Q: What does PET-MAD-S 1.6+D3(BJ) (machine-learned potential) give for Ti2Sn3S10 (C2/m) (+0.75% uniaxial strain along [010])?
A: The average volume per atom is 21.6 A^3/atom.